DFT results

Within DD-RSH-CAM with spin-orbit coupling, CaLa$_{4}$Si$_{3}$O$_{13}$ (P6$_{3}$) is found to have a calculated band-gap energy of 8.0 eV.

Within HSE06, Cd$_{2}$SnGeN$_{4}$ (Pmn2$_{1}$) is found to have a calculated E$_{g}$^dir of 1.00 eV, a calculated band gap with SOC of 1.00 eV, a D$_{calc}$ of 6.90 g cm⁻³ and a signed distance to the hull of all other phases (positive above) of 190 meV per atom.

Within r2SCAN+rVV10, chalcopyrite silver aluminum sulfide is found to have a ΔE$_{f}$ of -0.9 eV per atom.

Within HSE06, AgCuSe$_{2}$ (P2$_{1}$/c) is found to have a calculated band-gap energy of 0.8 eV.

Nb$_{5}$Cu (Cmmm) was studied in r2SCAN, where its D$_{calc}$ equals 8.59 g cm⁻³, its signed distance to the hull of all other phases (positive above) equals 32 meV per atom, its cohesive energy E$_{c}$ equals 5.98 eV per atom and its Fermi-level density of states equals 0.97 per eV per atom.

Within HSE06, TbBi3S6 (P21/m) (remark: 4f levels left out) is found to have a calculated E$_{g}$^dir of 1.99 eV.

Within r2SCAN, the (0001) Zr$_{6}$O$_{2}$N surface (P-31m) is found to have a γ$_{surf}$ of 1.7 J m-2.

Within r2SCAN+rVV10, the (201) Zr$_{2}$N surface (P4$_{2}$/mnm) is found to have a work function of 3.1 eV.

MoTeS (R3m) was studied in r2SCAN+rVV10, where its sliding barrier ΔE$_{slide}$ equals 2.64 meV/Å^2 and its interlayer sliding barrier (at the harder gap if there are two) equals 2.64 meV/Å^2.

Within r2SCAN, the (21-31) BaSr$_{7}$Al$_{12}$O$_{24}$Se$_{2}$ surface (R3m) is found to have a γ$_{surf}$ of 1.3 J m-2.

FeMoO4 (P2/c) was studied in r2SCAN+U, where its shear modulus μ equals 43 GPa and its Young's modulus of elasticity equals 118 GPa.

Within r2SCAN+rVV10, Hf$_{2}$TaMn$_{3}$ (Pbcm) is found to have an incompressibility of 104 GPa.

Within r2SCAN+rVV10, the (10-11) Sc$_{5}$CuIn$_{3}$ surface (P6$_{3}$/mcm) is found to have a γ$_{surf}$ of 1.5 J m-2.

Within r2SCAN+U, ZnNiW2O8 (P2/c) (remark: the magnetic order is undecided) is found to have a max. atomic moment of 1.71 Bohr magnetons, a volume magnetization μ$_{0M}$ of 0.18 T and a lowest energy among non-FM spin configurations, referenced to FM of 0.0 meV per magnetic atom.

Sr$_{2}$MgTeO$_{6}$ (C2/m) was studied in DD-RSH-CAM with spin-orbit coupling, where its calculated band-gap energy equals 6.4 eV.

Within r2SCAN, CuSbTe (Pnma) is found to have a volume per atom of 28 Å^3/atom.